Compound  Method  Remark  Result
Au(111) grown on Ti₄O₅(100), fit 2  r2SCAN+rVV10  -  separation work 2.34 J m⁻²; shortest interatomic distance across the interface 2.57 Å; work function difference (Au minus Ti₄O₅) 2.44 eV
Nb₅B₆(010) grown on hexagonal MoS₂(0001)  r2SCAN+rVV10  this method failed a lab check: work of separation  separation work 1.94 J m⁻²
body-centered cubic W(110) grown on La₂Hf₂O₇(110)  r2SCAN+rVV10  this method failed a lab check: work of separation  separation work 1.14 J m⁻²
Si(100) grown on CaMoO₄(001)  r2SCAN+rVV10  -  separation work 1.44 J m⁻²; shortest interatomic distance across the interface 1.66 Å; potential step due to the interface dipole 0.345 eV